reaction Ru(tmm)(CO)3* + O* → Ru(CH2C(CH)CH2)(CO)3* + OH* on Ru(0001) precovered with 10.1 O per nm², 1.59 nm² cell, tmm: trimethylenemethane by rev-vdW-DF2 => TS C···H distance (bond cleavage) 1.48 Å, H···O distance in the TS geometry (bond making) 1.14 Å, TS imaginary mode frequency with a frozen slab (absolute value) 1026 cm^-1, net adsorbate charge at the transition state from Bader analysis -0.72 e, ZPE difference between transition state and initial state -0.16 eV